Simulation summary

Task: estimate the r²SCAN+rVV10 result for NaPtIn₂ (Fm3̄m).
Answer: heat of formation -0.4 eV/atom

Task: estimate the DFT (r2SCAN) result for Mn₃IrCu₃Te (C2/m).
Answer: heat of formation 0.1 eV/atom

Task: estimate the r²SCAN+rVV10 result for Na₁₅Sn₄ReO₁₈F₂ (P2).
Answer: heat of formation -2.0 eV/atom

Task: estimate the DFT (r2SCAN) result for AlTiTaN4 (P4122).
Answer: heat of formation -1.3 eV/atom

Task: estimate the r²SCAN+U result for Cu₂Co₃O₄ (P2).
Answer: heat of formation -0.9 eV/atom

Q: What does DFT (r2SCAN) give for CoPd₃S (R3̄c)?
A: The heat of formation is -0.1 eV/atom.

Task: estimate the DFT (r2SCAN) result for 2H-NbSe₂.
Answer: heat of formation -1.0 eV/atom

Q: What does rev-vdW-DF2 give for SnSiS₃ (C2/m)?
A: The heat of formation is -0.6 eV/atom.

Task: estimate the DFT (r2SCAN) result for Pa₂W₃Si₄ (P2₁/c).
Answer: heat of formation -0.4 eV/atom

Q: What does DFT (r2SCAN) give for Zr₅Al₃C₂ (Pmmn)?
A: The heat of formation is -0.7 eV/atom.

Task: estimate the r²SCAN+rVV10 result for MoAgSbS (R3m).
Answer: heat of formation -0.2 eV/atom

Task: estimate the r²SCAN+U result for FeO (C2/c).
Answer: heat of formation -1.4 eV/atom
In experiments on FeO (Fm-3m), the formation enthalpy is -272 kJ/mol.

Q: What does DFT (r2SCAN) give for Cu₆Sn (P312)?
A: The heat of formation is 0.0 eV/atom.

Q: What does DFT (r2SCAN) give for WFe3P2 (P21/m)?
A: The heat of formation is -0.3 eV/atom.

Q: What does r²SCAN+rVV10 give for GeSbSe₄ (Cm)?
A: The heat of formation is -0.2 eV/atom.

Q: What does r²SCAN+rVV10 give for ScWP₂ (P3)?
A: The heat of formation is -1.0 eV/atom.

Q: What does hybrid DFT (HSE06) give for Na₂HfS₃ (C2/c)?
A: The heat of formation is -1.6 eV/atom.

Q: What does r²SCAN+rVV10 give for SiSe (Cmcm)?
A: The heat of formation is -0.3 eV/atom.

Task: estimate the DFT (r2SCAN) result for YTi₄N₅ (P6₃/mmc).
Answer: heat of formation -1.8 eV/atom

Q: What does DFT (r2SCAN) give for Ta₂Os₆C (Fm3̄m)?
A: The heat of formation is -0.2 eV/atom.

Task: estimate the r²SCAN+rVV10 result for PtTiF₇ (P1̄).
Answer: heat of formation -2.6 eV/atom

Task: estimate the r²SCAN+U result for CuNiCoFeO4 (P4/nmm).
Answer: heat of formation -1.1 eV/atom

Q: What does r²SCAN+rVV10 give for Co₂IrBi (Pmmn)?
A: The heat of formation is 0.1 eV/atom.

Task: estimate the DFT (r2SCAN) result for BaHfSnTe₅ (Pc).
Answer: heat of formation -0.9 eV/atom